Calculated properties

According to HISS, Al4Cu5Ni (P3m1) has a theoretical bandgap energy of 0.00 eV.